Simulation summary

CsEuMgTe3 (cesium europium magnesium telluride) (No. 63)
functional: r²SCAN+rVV10
E_f: -1.35 eV per atom

Sr2LaPaS6 (strontium lanthanum protactinium sulfide) (No. 146)
functional: r²SCAN+rVV10
E_f: -2.22 eV per atom

Ba2LuNpO6 (barium lutetium neptunium oxide) (No. 225)
functional: DFT (r2SCAN)
E_f: -3.46 eV per atom

Li2PbPuBr8 (lithium lead plutonium bromide) (No. 2)
functional: r²SCAN+U
E_f: -1.48 eV per atom

intermetallic Ba3PtIn2 (No. 15)
functional: DFT (r2SCAN)
E_f: -0.62 eV per atom

Ge2MgO6Zn (No. 15)
functional: DFT (r2SCAN)
E_f: -2.05 eV per atom

Ba2NiSi3 (barium nickel silicide) (No. 69)
functional: DFT (r2SCAN)
E_f: -0.48 eV per atom

CdMgO7P2 (No. 5)
functional: DFT (r2SCAN)
E_f: -2.46 eV per atom

ordered SrIn2.5Ga1.5 (No. 115)
functional: DFT (r2SCAN)
E_f: -0.41 eV per atom

YCrO4 (P21/c)
functional: r²SCAN+U
E_f: -2.73 eV per atom

LaPtAg (Pmma)
functional: DFT (r2SCAN)
E_f: -0.78 eV per atom

intermetallic TiV (No. 129)
functional: DFT (r2SCAN)
E_f: 0.03 eV per atom

H14SiC4N2F6 (No. 2)
functional: r²SCAN+rVV10
E_f: -1.14 eV per atom

RaTcF6 (radium technetium fluoride) (No. 166)
functional: DFT (r2SCAN)
E_f: -3.12 eV per atom

MgNiRuAl (F-43m)
functional: DFT (r2SCAN)
E_f: -0.40 eV per atom

Cs2K2O5Te (No. 136)
functional: DFT (r2SCAN)
E_f: -1.61 eV per atom